Mg2InN (R-3m, no. 166) | DFT-r2SCAN | bulk modulus: 67 GPa
C6H16O14 (P-1, no. 2), at 4 GPa | DSH | computed band gap: 9.4 eV